{"compound": "HfSnS4", "system": "sheet", "method": "DFT-PBE", "ionization potential (IP) [eV]": 6.50}